Simulation summary

According to transition-state theory on rev-vdW-DF2//r2SCAN+rVV10, the reaction [C2H2N3]* + HfCp(NMe2)3 → NMe2* + [C2H2N3]Hf(C5H5)(NMe2)2* (HfCp(NMe2)3 = (cyclopentadienyl)tris(dimethylamido)hafnium) at a full inhibitor layer of 1,2,4-triazole (bound by triazole + OH* → C2H2N3* + H2O; 4.2 per nm²), less one molecule per cell, on amorphous HfO2 with 6.7 OH per 100 Å² of surface (1.19 nm² cell, gas at 10 Pa) (remark: not checked against measurements; an unconfirmed saddle; one patch of a glass that a learned potential made; with estimated vibrations) has a common logarithm of the forward reaction rate coefficient (per second, from the adsorbed state) at 250 °C of -6.1. At the transition-state theory on optB88-vdW//r2SCAN+rVV10 level, the reaction Ru(tmm)(CO)3 → Ru(tmm)(CO)2* + CO* (Ru(tmm)(CO)3 = tricarbonyl(trimethylenemethane)ruthenium) at a full inhibitor layer of p-toluidine (bound by toluidine → C7H8N* + ½ H2; 4.0 per nm²), less one molecule per cell, on bare (111) face of copper (1.48 nm² cell, gas at 10 Pa) (remark: not checked against measurements; from a constrained structure, not a true saddle; the inhibitors move aside, over an unknown barrier; the top may be a constrained point on the way into the layer; with estimated vibrations) shows a common logarithm of the forward reaction rate coefficient (per second, from the adsorbed state) at 250 °C of 4.5, a decadic logarithm of the reverse reaction rate constant, k in s⁻¹, at 250 °C of 4.9 and a log10 of the forward rate per site in s⁻¹ at 250 °C, ignoring the reverse reaction of -2.4. At the transition-state theory on optB88-vdW//r2SCAN+rVV10 level, the reaction HfCpCl3 → Hf(C5H5)Cl2* + Cl* (HfCpCl3 = trichloro(cyclopentadienyl)hafnium) at a full inhibitor layer of bis(dimethylamino)dimethylsilane (bound by SiMe2(NMe2)2 → SiC6H17N2* + ½ H2; 1.9 per nm²) on bare (0001) face of ruthenium (1.57 nm² cell, gas at 10 Pa) (remark: not checked against measurements; from a constrained structure, not a true saddle; the inhibitors move aside, over an unknown barrier; the top may be a constrained point on the way into the layer; with estimated vibrations) shows a common logarithm of the forward reaction rate coefficient (per second, from the adsorbed state) at 250 °C of -0.5. At the transition-state theory on HSE06-D3(BJ)//r2SCAN+rVV10 level, the reaction HfCl4 → HfCl4* (between the inhibitors) at a full inhibitor layer of 3-hexyne (bound by hexyne + H* → C6H11*; 2.8 per nm²) on Cu2O(100) with 5.6 bridging OH per nm² (a model of copper's native oxide) (1.43 nm² cell, gas at 10 Pa) (remark: not checked against measurements; a lower path may exist; from a constrained structure, not a true saddle; the top may be a constrained point on the way into the layer; with estimated vibrations) shows a common logarithm of the forward reaction rate coefficient (per second, from the adsorbed state) at 250 °C of 0.4. According to transition-state theory on rev-vdW-DF2//r2SCAN+rVV10, the reaction [C5H7O2]* + RuO4 → [C5H7O2]O2RuO2* at a full inhibitor layer of acetylacetone (enol) (bound by Hacac → C5H7O2* + ½ H2; 3.4 per nm²) on bare TiN(100) (1.78 nm² cell, gas at 10 Pa) (remark: not checked against measurements; each molecule is taken to wait as the bound ion; its electronic state is in doubt; the adsorbed precursor is ionized, so this holds only at about one per cell; with estimated vibrations) has a common logarithm of the forward reaction rate coefficient (per second, from the adsorbed state) at 250 °C of -0.7. According to transition-state theory on optB88-vdW//r2SCAN+rVV10, the reaction SiH3(NiPr2) → SiH3* + NiPr2* (SiH3(NiPr2) = (diisopropylamino)silane) at a full inhibitor layer of butanethiol (bound by BuSH → C4H9S* + ½ H2; 6.1 per nm²) on bare (110) face of tungsten (1.48 nm² cell, gas at 10 Pa) (remark: not checked against measurements; from a constrained structure, not a true saddle; the inhibitors move aside, over an unknown barrier; with estimated vibrations) has a common logarithm of the forward reaction rate coefficient (per second, from the adsorbed state) at 250 °C of -59.6. According to transition-state theory on HSE06-D3(BJ)//r2SCAN+rVV10, the reaction N-H* + Ru(C6H6)(chd) → N-Ru(C6H6)(chd·H)* (Ru(C6H6)(chd) = (benzene)(1,3-cyclohexadiene)ruthenium) on β-Si3N4(0001) with 6.0 OH/nm² and 6.0 NH/nm² (1.50 nm² cell, gas at 10 Pa) (remark: r2SCAN+rVV10 missed its lab check on sticking probabilities; a higher saddle may lie on the way; a lower path may exist; a spin crossing wasn't calculated; other bonds change too; the saddle may be that of another motion; the slab has a lower form; with estimated vibrations) has a common logarithm of the forward reaction rate coefficient (per second, from the adsorbed state) at 250 °C of -13.8. According to transition-state theory on optB88-vdW//r2SCAN+rVV10, the reaction O-[C10H23Si]* + MoO2Cl2 → O-MoOCl2(O[C10H23Si])* at a full inhibitor layer of (dimethylamino)dimethyl(octyl)silane (bound by SiMe2(nOct)(NMe2) + H* → SiC10H23* + C2H7N; 2.8 per nm²) on amorphous SiO2 with 4.1 OH per 100 Å² of surface (1.45 nm² cell, gas at 10 Pa) (remark: not checked against measurements; an unconfirmed saddle; one patch of a glass that a learned potential made; the slab has a lower form; with estimated vibrations) has a common logarithm of the forward reaction rate coefficient (per second, from the adsorbed state) at 400 °C of -3.7. According to transition-state theory on rev-vdW-DF2//r2SCAN+rVV10, the reaction O-[C3H9Si]* + MoCl5 → O-MoCl4* + [C3H9Si]Cl at a full inhibitor layer of (dimethylamino)trimethylsilane (bound by SiMe3(NMe2) + H* → SiC3H9* + C2H7N; 2.3 per nm²), less one molecule per cell, on hydroxylated rutile SnO2(110), with 4.7 terminal OH and 4.7 bridging OH per nm² (1.29 nm² cell, gas at 10 Pa) (remark: not checked against measurements; a higher saddle may lie on the way; an unconfirmed saddle; sensitive to the slab's thickness; with estimated vibrations) has a common logarithm of the forward reaction rate coefficient (per second, from the adsorbed state) at 400 °C of -14.5. According to transition-state theory on rev-vdW-DF2//r2SCAN+rVV10, the reaction Ru(dmbd)(CO)3 → C9H9O3Ru* + H* (by C-H scission; Ru(dmbd)(CO)3 = tricarbonyl(2,3-dimethylbutadiene)ruthenium) on pristine (100) surface of TiC (1.21 nm² cell, gas at 10 Pa) (remark: this method missed its lab check on sticking probabilities; with estimated vibrations) has a common logarithm of the forward reaction rate coefficient (per second, from the adsorbed state) at 250 °C of 1.0. According to transition-state theory on HSE06-D3(BJ)//r2SCAN+rVV10, the reaction HfCl4 → HfCl3* + Cl* at a full inhibitor layer of butanethiol (bound by BuSH + OH* → C4H9S* + H2O; 5.8 per nm²) on hydroxyl-covered hexagonal La2O3(0001) (OH coverage 10.0 nm⁻²) (1.20 nm² cell, gas at 10 Pa) (remark: not checked against measurements; an unconfirmed saddle; the inhibitors move aside, over an unknown barrier; the slab has a lower form; the surface has many forms, and lower ones may exist; with estimated vibrations) has a common logarithm of the forward reaction rate coefficient (per second, from the adsorbed state) at 250 °C of -7.6. At the transition-state theory on HSE06-D3(BJ)//r2SCAN+rVV10 level, the reaction O-H* + Hf(NMe2)4 → O-Hf(NMe2)3* + HNMe2 (Hf(NMe2)4 = tetrakis(dimethylamido)hafnium) at a full inhibitor layer of 3-hexyne (bound by hexyne + H* → C6H11*; 2.8 per nm²) on wurtzite CoO(0001) with 5.7 bridging OH per nm² (a model of native cobalt oxide) (1.40 nm² cell, gas at 10 Pa) (remark: not checked against measurements; from a constrained structure, not a true saddle; with estimated vibrations) shows a common logarithm of the forward reaction rate coefficient (per second, from the adsorbed state) at 250 °C of -32.0.